We ran HSE06 on TaNb4 (R-3m) and found that its DOS within ~0.2 eV of E_F is 1.125 states/eV per atom.
When ordered Ge0.8Sn0.2S0.2Se0.8 (R3m) (+0.75% uniaxial strain along [1-100]) is calculated with HSE06, the theoretical VBM–CBM gap is 0.58 eV.
When BiIn2Ni4SbTi4 (I-4) is calculated with HSE06, the unit-cell parameter a is 5.913 Å, the c-axis length is 11.85 Å, the density ρ is 7.908 g/cc and the mean nearest-neighbour distance is 2.537 Å.
When InNSn2 (R-3m) is calculated with MACE-MPA-0 (machine-learned potential), the shear modulus (VRH average) is 12.80 GPa, the Young's modulus (Voigt–Reuss–Hill average) is 35.16 GPa, the elastic tensor component C11 is 73.86 GPa, the elastic tensor component C12 is 43.00 GPa, the elastic tensor component C13 is 29.07 GPa and the elastic tensor component C33 is 70.34 GPa.
When In2Sc3Ti3 (Amm2) is calculated with optB88-vdW, the DOS within ~0.2 eV of E_F is 1.460 states/eV per atom, the spin polarisation in the vicinity of the Fermi level is -22.96 % and the maximum spin magnetic moment on a single atom is 0.456 μB.
We ran PBEsol on AlN7Sc5Y (R3m) (-1% uniaxial strain along [1-100]) and found that its cell volume per atom is 11.1 Å³/atom.
We ran vdW-DF3-opt1 on ordered Cs0.5Rb0.5AlS2 (C2) (-3% uniaxial strain along [010], other dimensions held) and found that its theoretical minimum direct energy gap is 3.292 eV.
We ran PBEsol on AgAu2O6Pd3 (P2/m) and found that its polycrystalline longitudinal elastic wave velocity v_l is 4.448 km/s, its polycrystalline transverse sound velocity is 1.640 km/s and its θ_D from the mean sound velocity is 232.8 K.
When PtPdCuSn (I-4m2) is calculated with r²SCAN, the DOS within ~0.2 eV of E_F is 0.336 states/eV per atom, the mean Fermi velocity ⟨v_F⟩ is 8.038 10⁵ m/s, the polarization-averaged intraband plasma energy is 6.741 eV, the Drude ħω_p (ab-plane component) is 5.710 eV, the intraband plasma frequency ω_p (E ∥ c) is 8.432 eV and the direction-averaged ρλ is 10.83 10⁻¹⁶ Ω m².
We ran r²SCAN on CdPd (Pm-3m) (on the lattice of PdIn) (remark: without LO-TO splitting) and found that its highest phonon wavenumber at q = 0 (without LO–TO splitting) is 151 cm-1.
We ran PBEsol on LuO4W (P2/c) (+2.4% biaxial strain in the (010) plane) (remark: without LO-TO splitting) and found that its highest phonon wavenumber at q = 0 (without LO–TO splitting) is 798 cm-1.
When AlRu3Ti4 (Pmmm) is calculated with r2SCAN+D3(BJ)-ATM+SOC, the theoretical VBM–CBM gap is 0.00 eV.
We ran PBEsol on Co4GaY (F-43m) and found that its bulk elastic modulus is 149 GPa.
When AgY3Zn2 (P-3m1) is calculated with HSE12s, the DOS within ~0.2 eV of E_F is 0.694 states/eV per atom.
When Al3As2BN2 (Cm) is calculated with PET-MAD-S 1.6 (machine-learned potential), the cell volume per atom is 14.0 Å³/atom.
Measurements on unstrained CaO3Si (phase not stated) find a refractive index of 1.62. Measurements on unstrained CaO3Si (wollastonite, triclinic, P-1) find a size of the birefringence of 0.014 (at 589 nm, natural mineral). We ran LDA on cubic CaO3Si perovskite (-1% uniaxial strain along [001]) and found that its minimum optical phonon frequency ω_min at the Γ point (imaginary modes negative) is 225.8 cm-1, its orientationally averaged electronic relative permittivity ε_r,∞ is 3.819, its n_∞ (orientational average) is 1.954 and its linear birefringence (e-ray index minus o-ray index) is -0.005.